SiC in P3m1, Rh_Si (site 5 of 5), site fraction 1/20 / DFT-r2SCAN / substitutional energy 4.2 eV
YScAl4 in F-43m, Zr_Sc, site fraction 1/8 / vdW-DF3-opt1 (remark: doubtful: it includes the strain energy of another functional's geometry) / substitutional energy -0.1 eV
zinc-blende Si0.5Ge0.5, Na_Si, site fraction 1/27 / DFT-HSE06 (remark: doubtful: it includes the strain energy of another functional's geometry) / substitutional energy 3.2 eV
Ba5Sb4 in P21/c, Pb substituting for Sb (7-fold site), 1 in 16 / DFT-PBEsol / substitutional energy 1.8 eV
B1 GaN, W_Ga, site fraction 1/16 / DFT-r2SCAN / substitutional energy 2.2 eV
Mg2SiO4 in Cmc21, Sn substituting for Si, 1 in 6 / r2SCAN+rVV10 / substitutional energy 3.7 eV
cubic perovskite BaMoO3 in Pm-3m, Si_Mo, site fraction 1/8 / TM (remark: doubtful: it includes the strain energy of another functional's geometry) / substitutional energy -0.9 eV
orthorhombic La2Cu2O5 in Pbam, B on the Cu site, 1/8 substitution / DFT-HSE06 / substitutional energy -4.6 eV
Sr2MnPt3Si4 in C222, Cu substituting for Pt (4-fold site), 1 in 9 / PET-OMat-S (machine-learned potential) / substitutional energy 1.6 eV
laurionite-type BaHOI, Rb_Ba, site fraction 1/8 / DFT-r2SCAN / substitutional energy 4.7 eV
Zr6NO in R-3, Se_N, site fraction 1/4 / DFT-HSE06 / substitutional energy 2.3 eV
yavapaiite-type BaHfP2O8, As_P, site fraction 1/6 / MS-B86bl (remark: doubtful: it includes the strain energy of another functional's geometry) / substitutional energy 4.1 eV